Computed values

Calculations on holes in rhombohedral SbAsTeSe2 [R3m, no. 160] with HSE06 + spin-orbit coupling yield a maximum power factor divided by relaxation time at 900 K of 85 ×10¹⁰ W/(m K² s).
Calculations on holes in trigonal Bi2Sr2Ba [P-3m1, no. 164] with HSE06 + spin-orbit coupling yield a maximum power factor divided by relaxation time at 300 K of 5.6 ×10¹⁰ W/(m K² s).
With HSE06 + spin-orbit coupling, we obtain for holes in trigonal Al4Ga2O9 [P-3c1, no. 165] a maximum power factor divided by relaxation time at 900 K of 38 ×10¹⁰ W/(m K² s).
With r2SCAN + spin-orbit coupling, we obtain for holes in monoclinic Zr4MgO9 [C2/m, no. 12] (remark: The holes are so heavy that they may hop rather than move in bands, which the calculation assumes) a maximum power factor divided by relaxation time at 900 K of 4.2 ×10¹⁰ W/(m K² s).
Calculations on conduction-band electrons in triclinic In4Cu3AgTe8 [P1, no. 1] with HSE06 + spin-orbit coupling yield a maximum power factor divided by relaxation time at 600 K of 15 ×10¹⁰ W/(m K² s) and a maximum power factor divided by relaxation time at 900 K of 29 ×10¹⁰ W/(m K² s).
With HSE06 + spin-orbit coupling, we obtain for holes in Lu2O2(O2) [C2/m] a maximum power factor divided by relaxation time at 300 K of 10 ×10¹⁰ W/(m K² s), a maximum power factor divided by relaxation time at 600 K of 34 ×10¹⁰ W/(m K² s) and a maximum power factor divided by relaxation time at 900 K of 51 ×10¹⁰ W/(m K² s).
Calculations on conduction-band electrons in orthorhombic Ba4P2O [Cmce, no. 64] with HSE06 + spin-orbit coupling yield a max. power factor/τ (Seebeck magnitude ≥ 100 μV/K, T = 900 K) of 16 ×10¹⁰ W/(m K² s).
Calculations on conduction-band electrons in tetragonal AuCu2SbS4 [I-42m, no. 121] with HSE06 + spin-orbit coupling yield a max. power factor/τ (Seebeck magnitude ≥ 100 μV/K, T = 300 K) of 1.0 ×10¹⁰ W/(m K² s) and a max. power factor/τ (Seebeck magnitude ≥ 100 μV/K, T = 600 K) of 12 ×10¹⁰ W/(m K² s).
Calculations on holes in monoclinic BiTeSe3 [P21/m, no. 11] with HSE06 + spin-orbit coupling yield a maximum power factor divided by relaxation time at 300 K of 0.24 ×10¹⁰ W/(m K² s).
Calculations on holes in Co2PdNb4Se12 [C2/m] with r2SCAN + spin-orbit coupling (remark: The undoped crystal's own electrons and holes change the coefficient by 10 μV/K or more up to 10²⁰ per cm³ at 300 K, up to 10²¹ at 600 K and up to 10²¹ at 900 K, and the second set's often at heavier doping and lower temperature too. Those values, of which some even have their sign reversed, hang on the overlap, and on giving electrons and holes the same relaxation time. r2SCAN can close a real gap) yield a maximum power factor divided by relaxation time at 600 K of 2.1 ×10¹⁰ W/(m K² s) and a maximum power factor divided by relaxation time at 900 K of 2.2 ×10¹⁰ W/(m K² s).
With r2SCAN + spin-orbit coupling, we obtain for holes in orthorhombic hafnium sulfate (Hf(SO4)2) [Pnma, no. 62] (remark: The holes are so heavy that they may hop rather than move in bands, which the calculation assumes) a maximum power factor divided by relaxation time at 900 K of 11 ×10¹⁰ W/(m K² s).
With r2SCAN + spin-orbit coupling, we obtain for holes in Na2TeO4 [Pbcn] (remark: The holes are so heavy that they may hop rather than move in bands, which the calculation assumes) a maximum power factor divided by relaxation time at 300 K of 7.5 ×10¹⁰ W/(m K² s), a maximum power factor divided by relaxation time at 600 K of 7.4 ×10¹⁰ W/(m K² s) and a maximum power factor divided by relaxation time at 900 K of 5.9 ×10¹⁰ W/(m K² s).